DFT results

Formula	Space group	System	Functional	Remark	Result
HfSn3S6Se2	C2/m	As substituting for S (next to 3 Sn), 1 in 12	DFT-PBEsol	doubtful	net spin moment of the cell 0.368 μB; largest spin moment on one atom 0.089 μB
Hf2AsP	R3m	-	PET-OMAD-S (machine-learned potential)	-	volume 18 Å³ per atom
CaMg5Pt6	Cmmm	-	PET-MAD-S 1.6 (machine-learned potential)	-	shear modulus (Hill average) 45.44 GPa; Young's modulus (Hill average) 119.3 GPa; Poisson's ratio (Hill average) 0.312; longitudinal speed of sound in a polycrystal 3.850 km/s; transverse speed of sound in a polycrystal 2.011 km/s; elastic Debye temperature 263.6 K
CsCl-type MnPd	-	Sn_Pd, 1 in every 16 substituted	MS0	not the ground state; doubtful: it includes the strain energy of another functional's geometry	substitution energy 1.1 eV
Ti2Sn3S6Se4	P3m1	Vac_S (q = 0) (site 2 of 6), 45 atoms per supercell	r2SCAN+D3(BJ)	-	mean outward shift of the defect site's first shell of neighbours 0.383 Å; largest shift of a host atom 0.397 Å
AlIn2Si3C3N3	P31m	-	DFT-r2SCAN	-	formation energy -0.5 eV per atom
LaPd5P	P4/mmm	Ba_La, 1 in every 4 substituted	DFT-r2SCAN	-	substitution energy 1.9 eV
InAl2NP2(100) slab	I-4m2	5.6 Å thick film	HISS	-	electron affinity 4.3 eV
SiS2	-	free-standing 2D crystal	r2SCAN+rVV10	-	ionization energy 6.8 eV
Mg3CdSe4	P-43m	Zn_Cd, 1 in every 8 substituted	SevenNet-l3i5+D3(BJ) (machine-learned potential)	-	substitution energy -0.2 eV
HfRh4Zn2Al	P4/mmm	Cd_Al, 1 in every 4 substituted	PET-OMat-S (machine-learned potential)	-	substitution energy 2.2 eV
GdPdSb(10-10) slab	P6_3mc	3.9 Å thick film	DFT-r2SCAN	-	surface energy 1.2 J/m²
Zr8N2O	C2/m	neutral Zr vacancy (3-fold site), 33-atom cell	DFT-PBEsol	-	density of states within about 0.4 eV of the Fermi level 0.722 states/eV per atom
W3Mo3Al2	R32	-	PET-MAD-S 1.6 (machine-learned potential)	-	shear modulus (Hill average) 141.8 GPa; Young's modulus (Hill average) 345.9 GPa; elastic constant C11 386.8 GPa; elastic constant C12 105.9 GPa; elastic constant C13 126.0 GPa; elastic constant C33 363.2 GPa
HfPdNiAl(10-10) slab	P-3m1	10.8 Å thick film	DFT-HSE06	doubtful: it includes the strain energy of another functional's geometry	surface energy 2.3 J/m²
Sc2Hf2Ir3	C2/m	-	DFT-PBEsol	-	volume 19 Å³ per atom
R-phase BiFeO3	-	Cr_Bi, 1 in every 8 substituted	optB88-vdW	doubtful: it includes the strain energy of another functional's geometry	substitution energy -1.0 eV
CuCrS2	R3m	-	DFT-PBEsol	-	formation energy -0.5 eV per atom
TaNbRu4Co2	P4/mmm	Co_Ru (q = 0), 32 atoms per supercell	DFT-PBEsol	-	density of states within about 0.4 eV of the Fermi level 1.077 states/eV per atom
Ga5AlN2As4	Cm	-	N12	-	density of states within about 0.4 eV of the Fermi level 0.031 states/eV per atom
Au2BrI	-	S_I in a sheet, 1 in every 9 substituted	DFT-PBEsol	doubtful	work function 4.8 eV
SnGe	R-3m	-	DFT-r2SCAN	-	density of states within about 0.4 eV of the Fermi level 0.105 states/eV per atom
Zr6IrSb2	P-62m	-	DFT (LDA)	-	density of states within about 0.4 eV of the Fermi level 0.844 states/eV per atom
SrCaNCl	R3m	(11-20) surface, 3.7 Å film	DFT-PBEsol	-	surface energy 0.6 J/m²
akimotoite (MgSiO3)	R-3	Fe_Si, 1 in every 14 substituted	DFT-r2SCAN	doubtful	substitution energy 5.2 eV
PtNi2Cu3(0001) slab	R-3m	18.8 Å thick film	DFT-PBEsol	-	calculated band gap 0.0 eV
Zn2WMoN4(11-20) slab	P-6m2	7.2 Å thick film	DFT-PBEsol	doubtful	work function 4.1 eV
Pd3Pt3Ge8	P2/m	-	DFT-PBEsol	-	formation energy -0.4 eV per atom
Cd4HgS4Te	Cm	(010) surface, 8.4 Å film	DFT-r2SCAN	-	ionization energy 5.9 eV
Ir4Co(110) slab	I4/m	4.2 Å thick film	HSE12s	doubtful: it includes the strain energy of another functional's geometry	surface energy 3.3 J/m²
CaZn4Al2	I4/mmm	-	vdW-DF-cx	-	density of states within about 0.4 eV of the Fermi level 0.397 states/eV per atom
Cu6BiO8	Fm-3m	-	DFT-r2SCAN	-	lattice constant a 9.278 Å